Calculated properties

Q: What does r²SCAN+U shifted to the HSE06 gap give for YNi(SO4)(OH)3 (Pnma)?
A: The refractive index at 589 nm (along a) is 1.72, the refractive index at 589 nm (along b) is 1.70 and the refractive index at 589 nm (along c) is 1.71.

Q: What does r²SCAN+rVV10 shifted to the HSE06 gap give for UYPb2S6 (R3)?
A: The refractive index at 589 nm (across c) is 3.01 and the refractive index at 589 nm (along c) is 2.87.

Task: estimate the r²SCAN+U+rVV10 shifted to the HSE06 gap result for Ce2NiF10·8H2O (P2_1/c).
Answer: refractive index at 589 nm (along b) 1.67, refractive index at 589 nm (at 9° from c) 1.69 and refractive index at 589 nm (nearly perpendicular to the bc plane) 1.76

Q: What does r²SCAN shifted to the HSE06 gap give for TlKCO3 (C2/c)?
A: The refractive index at 589 nm (at 28° from c) is 1.74, the refractive index at 589 nm (at 20° from a) is 1.89 and the refractive index at 589 nm (along b) is 1.92.

Q: What does r²SCAN shifted to the HSE06 gap give for TeOF2 (P2_1)?
A: The refractive index at 589 nm (at 25° from c) is 1.81, the refractive index at 589 nm (at 17° from a) is 1.82 and the refractive index at 589 nm (along b) is 1.83.

Task: estimate the r²SCAN+rVV10 shifted to the HSE06 gap result for K2RbCsOI2 (I4mm).
Answer: refractive index at 589 nm (across c) 1.75 and refractive index at 589 nm (along c) 1.83

Q: What does r²SCAN+rVV10 shifted to the HSE06 gap give for Li3Y2PuTe6 (C2/m)?
A: The refractive index at 589 nm (nearly perpendicular to the ab plane) is 2.87, the refractive index at 589 nm (at 6° from a) is 3.06 and the refractive index at 589 nm (along b) is 3.12.

Task: estimate the r²SCAN+rVV10 shifted to the HSE06 gap result for C9H8N2S5 (P-1).
Answer: refractive index at 589 nm (at 27° from b) 1.79, refractive index at 589 nm (at 27° from a) 2.12 and refractive index at 589 nm (at 51° from c) 2.47

Q: What does r²SCAN+rVV10 shifted to the HSE06 gap give for BiSbOS2 (P4/nmm)?
A: The refractive index at 589 nm (across c) is 2.57 and the refractive index at 589 nm (along c) is 3.46.

Q: What does r²SCAN+rVV10 shifted to the HSE06 gap give for C11H17NO5 (P2_1)?
A: The refractive index at 589 nm (at 40° from a) is 1.55, the refractive index at 589 nm (at 26° from c) is 1.58 and the refractive index at 589 nm (along b) is 1.59.

Task: estimate the r²SCAN shifted to the HSE06 gap result for NaOsP2O8 (C2/m).
Answer: refractive index at 589 nm (at 6° from c) 2.00, refractive index at 589 nm (at 12° from a) 2.08 and refractive index at 589 nm (at 10° from b) 2.37

Q: What does r²SCAN+rVV10 shifted to the HSE06 gap give for C30H22 (P-1)?
A: The refractive index at 589 nm (at 46° from b) is 1.69, the refractive index at 589 nm (at 37° from a) is 1.98 and the refractive index at 589 nm (at 29° from c) is 2.04.

Q: What does r²SCAN+rVV10 shifted to the HSE06 gap give for Ba4CrAs4 (P42/nmc)?
A: The refractive index at 589 nm (across c) is 3.04 and the refractive index at 589 nm (along c) is 3.39.

Task: estimate the r²SCAN shifted to the HSE06 gap result for Mg2ZnF6 (P-3m1).
Answer: refractive index at 589 nm (across c) 1.42 and refractive index at 589 nm (along c) 1.40

When Bi2Te3 (R-3m) is measured, the refractive index is 9.2.
Task: estimate the r²SCAN+rVV10 shifted to the HSE06 gap result for α-bismuth telluride.
Answer: refractive index at 589 nm (across c) 6.85 and refractive index at 589 nm (along c) 7.41

Q: What does r²SCAN+rVV10 shifted to the HSE06 gap give for HoRbSe2 (R-3m)?
A: The refractive index at 589 nm (across c) is 2.43 and the refractive index at 589 nm (along c) is 2.30.